Sr3TeS2 (C2/m, #12) by DFT (r2SCAN) => net spin moment 0.00 μ_B/atom
K5Nb(CN)8 (I-4, #82) by DFT (r2SCAN) => net spin moment 0.00 μ_B/atom
Cs8Co2S5Cl3 (Cm, #8) by r²SCAN+rVV10 (remark: the magnetic order is undecided) => net spin moment 0.00 μ_B/atom
CsCa4P3 (P4/mmm, #123) by HSEsol => net spin moment 0.00 μ_B/atom